Calculated properties

Crystal  Symmetry  Case  Method  Remark  Substitutional energy [eV]
Hf2S3Te  -  As substituting for Te in a sheet, 1 in 6  r2SCAN+SOC  doubtful: it includes the strain energy of another functional's geometry  1.15
Ba2SrCa  F-43m  Zr substituting for Ca, 1 in 8  GGA-PBEsol  -  2.22
Sc4Al3N7  C2/m, No. 12  Cd on the Al site (site 1 of 2), 1 out of 9  HSE06  -  5.98
ordered Cd0.25Hg0.5Zn0.25S  R3m, No. 160  Al on the Zn site, 1 out of 4  PET-MAD-S 1.6 (machine-learned potential)  -  -0.57
VSn3S6Se2  P2/m, No. 10  Ga on the Sn site (site 2 of 3), 1 out of 6  rVV10  -  0.18
Zr5C3N2  C2/m, No. 12  Nb on the Zr site (site 3 of 3), 1 out of 15  MACE-MPA-0 (machine-learned potential)  -  1.03
Y5Ge3  P63/mcm, No. 193  Sc on the Y site (8-fold site), 1 out of 20  r²SCAN  -  0.09
YScPt2  Fm-3m, No. 225  Mn on the Sc site, 1 out of 8  GGA-PBEsol  -  2.02
TaWMoN3  P3, No. 143  Ru on the Mo site, 1 out of 6  HSE06  doubtful: it includes the strain energy of another functional's geometry  -0.38
Ta6VRu  I4/mmm, No. 139  W on the vanadium site, 1 out of 4  r²SCAN  -  -0.21
CdI2-type hafnium(IV) telluride  -  W on the Hf site, 1 out of 9  rev-vdW-DF2  doubtful  3.31
super-Cmcm indium monoantimonide  -  P on the Sb site (6-fold site), 1 out of 12  HSE06  -  0.35
Mg2ScNi9  R-3m, No. 166  Ca on the Mg site, 1 out of 6  GGA-PBEsol  -  0.21
Ca2CoC  I-42d  Sr substituting for Ca, 1 in 12  r2SCAN+SOC  doubtful: it includes the strain energy of another functional's geometry  0.29
α-aluminum(III) oxide  -  Cu on the Al site, 1 out of 16  HSE06  -  7.47
GaAl2N2P  P1, No. 1  Sn on the Al site (site 3 of 4), 1 out of 8  PET-MAD-S 1.6 (machine-learned potential)  -  2.85